GGA-PBEsol gives Sc₂PbZrO₆ [R3] an εs of 27.7.